Simulation summary

compound & case & functional & remark & result \\
\hline
shorted FeCAP made of (111)-oriented Pca21 Hf$_{0.5}$Zr$_{0.5}$O$_{2}$ and Ru(0001) electrodes & 6 cation planes thick, ordered alloy, hcp Ru strained to fit the film, abrupt single-domain model, polarization counted from cubic fluorite, polarized from bottom to top, with one O vacancy just above cation plane 5 from the bottom (by its place in the cubic fluorite), on a site that is fourfold in the bulk, one per 45 Å², neutral cell & r²SCAN+rVV10 & not checked against measurements & ΔE$_{vac}$ (ref. O$_{2}$, 0 K, uncorrected) 6.13 eV; defect-induced change in total Bader electron population of the bottom electrode's host atoms 0.12; electrons transferred from defect to top-electrode atoms (Bader) 0.43 \\
a shorted capacitor of polar (Pca21) Hf0.5Zr0.5O2 (001) between Mo(110) electrodes & 8 cation planes thick, ordered alloy, bcc Mo strained to fit the film, abrupt single-domain model, polarization counted from cubic fluorite, polarized from bottom to top, with one O vacancy between cation planes 7 and 8 from the bottom, on a site that is fourfold in the bulk, one per 79 Å², neutral cell & LDA on r²SCAN+rVV10 geometries & not checked against measurements & ΔE$_{vac}$ (ref. O$_{2}$, 0 K, uncorrected) 5.96 eV \\
a shorted capacitor of polar (Pca21) Hf0.5Zr0.5O2 (001) between Ti-ended TiN(111) electrodes & 8 cation planes thick, ordered alloy, rock-salt TiN strained to fit the film, abrupt single-domain model, polarization counted from cubic fluorite, polarized from bottom to top, with one O vacancy between cation planes 4 and 5 from the bottom, on a site that is threefold in the bulk, one per 79 Å², neutral cell & r²SCAN+rVV10 & not checked against measurements; the film became distorted at an interface & ΔE$_{vac}$ (ref. O$_{2}$, 0 K, uncorrected) 6.90 eV; defect-induced change in total Bader electron population of the bottom electrode's host atoms -0.01; electrons transferred from defect to top-electrode atoms (Bader) 0.00 \\
a shorted capacitor of polar (Pca21) HfO2 (111) between Ru(0001) electrodes & 6 cation planes thick, hcp Ru strained to fit the film, abrupt single-domain model, polarization counted from cubic fluorite, polarized from bottom to top, with one O vacancy just above cation plane 1 from the bottom (by its place in the cubic fluorite), on a site that is fourfold in the bulk, one per 45 Å², neutral cell & PBEsol on r²SCAN+rVV10 geometries & not checked against measurements & ΔE$_{vac}$ (ref. O$_{2}$, 0 K, uncorrected) 4.64 eV \\
shorted FeCAP made of (001)-oriented Pca21 Hf$_{0.5}$Zr$_{0.5}$O$_{2}$ and Rh(110) electrodes & 8 cation planes thick, ordered alloy, fcc Rh strained to fit the film, abrupt single-domain model, polarization counted from cubic fluorite, polarized from bottom to top, with one O vacancy in the outermost layer at the bottom interface, one per 79 Å², neutral cell & PBEsol on r²SCAN+rVV10 geometries & not checked against measurements & ΔE$_{vac}$ (ref. O$_{2}$, 0 K, uncorrected) 3.29 eV \\
ferroelectric orthorhombic (Pca2_1) Hf$_{0.5}$Zr$_{0.5}$O$_{2}$(001) sandwiched between short-circuited Si-terminated MoSi$_{2}$(001) electrodes & 8 cation planes thick, ordered alloy, tetragonal MoSi2 strained to fit the film, abrupt single-domain model, polarization counted from cubic fluorite, polarized from bottom to top, with one O vacancy in the outermost layer at the bottom interface, one per 53 Å², neutral cell & PBEsol with a finer k-mesh on r²SCAN+rVV10 geometries & not checked against measurements & ΔE$_{vac}$ (ref. O$_{2}$, 0 K, uncorrected) 3.94 eV \\
shorted MFM stack of RhAl(110)/o-Hf$_{0.5}$Zr$_{0.5}$O$_{2}$(001) (Pca21)/RhAl(110) & 8 cation planes thick, ordered alloy, CsCl-type RhAl strained to fit the film, abrupt single-domain model, polarization counted from cubic fluorite, polarized from bottom to top, with one O vacancy in the outermost layer at the top interface, one per 79 Å², neutral cell & PBEsol with a finer k-mesh on r²SCAN+rVV10 geometries & not checked against measurements & ΔE$_{vac}$ (ref. O$_{2}$, 0 K, uncorrected) 3.99 eV \\
short-circuited Pt/o-Hf$_{0.5}$Zr$_{0.5}$O$_{2}$/Pt heterostructure (polar Pca2_1 phase, all layers (111)-oriented) & 6 cation planes thick, ordered alloy, fcc Pt strained to fit the film, abrupt single-domain model, polarization counted from cubic fluorite, polarized from bottom to top, with one O vacancy in the outermost layer at the top interface, one per 45 Å², neutral cell & LDA on r²SCAN+rVV10 geometries & not checked against measurements; an electrode reconstructed & ΔE$_{vac}$ (ref. O$_{2}$, 0 K, uncorrected) 3.02 eV \\